Calculated properties

Calculations on 2H-SiGe ((0001) plane strained biaxially by -2.4%) with SevenNet-0 (machine-learned potential) yield a strain-induced change in total energy of 11.08 meV atom⁻¹ and a mean biaxial stress (tension positive) of -3.463 GPa.
Calculations on SnSi3 in P-4m2 ((001) plane strained biaxially by -0.75%) with GFN1-xTB (tight binding) yield a strain-induced change in total energy of 0.862 meV atom⁻¹ and a mean biaxial stress (tension positive) of -0.754 GPa.
Calculations on NaPF6 in Fm-3m ((001) plane strained biaxially by +4.5%) with vdW-DF-C09 yield a strain-induced change in total energy of 13.90 meV atom⁻¹ and a mean biaxial stress (tension positive) of 2.940 GPa.
With LDA, we obtain for orthorhombic SiS2 ((100) plane strained biaxially by +1.2%) a strain-induced change in total energy of 1.664 meV atom⁻¹ and a mean biaxial stress (tension positive) of 0.972 GPa.
Calculations on ScAuGe in P63mc ((0001) plane strained biaxially by -4.5%) with PET-OMat-S (machine-learned potential) yield a strain-induced change in total energy of 64.93 meV atom⁻¹ and a mean biaxial stress (tension positive) of -12.43 GPa.
Calculations on GeC in R-3m (-1.2% biaxial strain in the (0001) plane) with MACE-MPA-0 (machine-learned potential) yield a strain-induced change in total energy of 4.682 meV atom⁻¹ and a mean biaxial stress (tension positive) of -4.964 GPa.
With PBEsol+D3(BJ), we obtain for Li3Sb in Fm-3m (-1.5% uniaxial strain along [111]) a strain-induced change in total energy of 1.412 meV atom⁻¹ and a uniaxial stress (tension positive) of -1.901 GPa.
Calculations on periclase (MgO) ((111) plane strained biaxially by +1%) with PBEsol yield a strain-induced change in total energy of 2.052 meV atom⁻¹ and a mean biaxial stress (tension positive) of 3.805 GPa.
Calculations on wurtzite GaN in P63mc ((0001) plane strained biaxially by -2.25%) with PET-MAD-S 1.6 (machine-learned potential) yield a strain-induced change in total energy of 16.07 meV atom⁻¹ and a mean biaxial stress (tension positive) of -10.43 GPa.
Calculations on ZnTe in F-43m (+1.6% biaxial strain in the (001) plane, other dimensions held) with PBE+D3(BJ) yield a strain-induced change in total energy of 4.759 meV atom⁻¹ and a mean biaxial stress (tension positive) of 1.605 GPa.
Calculations on ScAlN2 in R3m (under uniaxial strain of -0.8% in the [1-100] direction) with PET-MAD-S 1.6 (machine-learned potential) yield a strain-induced change in total energy of 0.476 meV atom⁻¹ and a uniaxial stress (tension positive) of -1.582 GPa.
With GFN1-xTB (tight binding), we obtain for cubic AlAs (under uniaxial strain of +2.25% in the [111] direction) a strain-induced change in total energy of 3.236 meV atom⁻¹ and a uniaxial stress (tension positive) of 2.161 GPa.
With r²SCAN, we obtain for rock-salt CaTe in Fm-3m ((001) biaxial strain, ε∥ = +2%, ε⊥ = 0) a strain-induced change in total energy of 7.674 meV atom⁻¹ and a mean biaxial stress (tension positive) of 1.854 GPa.
Calculations on hexagonal close-packed Zn ((11-20) plane strained biaxially by +4.5%) with PET-MAD-S 1.6 (machine-learned potential) (remark: doubtful: it relaxed to a cell whose proportions differ from the given one's by over 8%) yield a strain-induced change in total energy of 25.52 meV atom⁻¹ and a mean biaxial stress (tension positive) of 5.521 GPa.
With vdW-DF-cx, we obtain for ZB GaAs (under uniaxial strain of +2.4% in the [110] direction) a strain-induced change in total energy of 4.218 meV atom⁻¹ and a uniaxial stress (tension positive) of 2.430 GPa.
Calculations on γ-TiCu in P4/nmm (+1% biaxial strain in the (001) plane) with PET-OMat-S (machine-learned potential) yield a strain-induced change in total energy of 1.486 meV atom⁻¹ and a mean biaxial stress (tension positive) of 1.685 GPa.
Calculations on gamma-CuTi-type TiAg ((001) plane strained biaxially by -1.5%) with MACE-MPA-0 (machine-learned potential) yield a strain-induced change in total energy of 2.629 meV atom⁻¹ and a mean biaxial stress (tension positive) of -1.628 GPa.
With MACE-MPA-0+D3(BJ) (machine-learned potential), we obtain for YAlN2 in P3m1 ((0001) plane strained biaxially by -1.5%) a strain-induced change in total energy of 4.635 meV atom⁻¹ and a mean biaxial stress (tension positive) of -3.724 GPa.
With PET-OMAD-S (machine-learned potential), we obtain for AlBN2 in R3m (-1% biaxial strain in the (11-20) plane) a strain-induced change in total energy of 2.874 meV atom⁻¹ and a mean biaxial stress (tension positive) of -5.646 GPa.
With PET-MAD-S 1.6 (machine-learned potential), we obtain for rhombohedral Al4C3 in R-3m (+1% biaxial strain in the (0001) plane, other dimensions held) a strain-induced change in total energy of 2.827 meV atom⁻¹ and a mean biaxial stress (tension positive) of 3.896 GPa.
Calculations on GeSSe in P3m1 (under uniaxial strain of -0.5% in the [0001] direction) with LDA yield a strain-induced change in total energy of 0.052 meV atom⁻¹ and a uniaxial stress (tension positive) of -0.175 GPa.
Calculations on CsAu in Pm-3m ((110) plane strained biaxially by +2.4%) with SevenNet-0 (machine-learned potential) yield a strain-induced change in total energy of 2.571 meV atom⁻¹ and a mean biaxial stress (tension positive) of 0.386 GPa.
With PBE, we obtain for TiSiC2 in R3m ((0001) plane strained biaxially by +0.75%) a strain-induced change in total energy of 1.549 meV atom⁻¹ and a mean biaxial stress (tension positive) of 2.840 GPa.
With MACE-MPA-0 (machine-learned potential), we obtain for anti-rutile Ti2N ((001) plane strained biaxially by +1.2%) a strain-induced change in total energy of 4.047 meV atom⁻¹ and a mean biaxial stress (tension positive) of 4.273 GPa.
Calculations on 3C-Ag ((001) plane strained biaxially by +1.5%) with r²SCAN (remark: doubtful: the k-mesh, or the interpolation on it, may be too coarse) yield a strain-induced change in total energy of -0.313 meV atom⁻¹ and a mean biaxial stress (tension positive) of 0.369 GPa.
With PBE, we obtain for wurtzite ZnO ((0001) biaxial strain, ε∥ = -2.4%, ε⊥ = 0) a strain-induced change in total energy of 14.28 meV atom⁻¹ and a mean biaxial stress (tension positive) of -7.830 GPa.
Calculations on InAlP2 in P-4m2 (under uniaxial strain of -3.6% in the [100] direction) with PBE yield a strain-induced change in total energy of 10.32 meV atom⁻¹ and a uniaxial stress (tension positive) of -3.955 GPa.
Calculations on marcasite-type FeSe2 ((100) plane strained biaxially by +2.4%) with WC yield a strain-induced change in total energy of 15.74 meV atom⁻¹ and a mean biaxial stress (tension positive) of 6.418 GPa.
With PET-OMat-S (machine-learned potential), we obtain for HfSiC2 in P3m1 (under uniaxial strain of +1% in the [1-100] direction) a strain-induced change in total energy of 0.669 meV atom⁻¹ and a uniaxial stress (tension positive) of 1.731 GPa.
With PW91, we obtain for YScAlN3 in P3m1 ((0001) biaxial strain, ε∥ = -3%, ε⊥ = 0) a strain-induced change in total energy of 33.94 meV atom⁻¹ and a mean biaxial stress (tension positive) of -16.53 GPa.
Calculations on fluorite-type PtGa2 ((110) biaxial strain, ε∥ = +2%, ε⊥ = 0) with PBEsol (remark: doubtful) yield a strain-induced change in total energy of 11.72 meV atom⁻¹.
Calculations on hexagonal InN ((0001) plane strained biaxially by +2.4%) with GFN1-xTB (tight binding) yield a strain-induced change in total energy of 8.057 meV atom⁻¹ and a mean biaxial stress (tension positive) of 3.012 GPa.